| Formula | Symmetry | Functional | Formation energy from the elements [eV per atom] |
|---|---|---|---|
| Lu1 O6 S1 Ti1 | P312, No. 149 | GGA-PBE | -2.2 |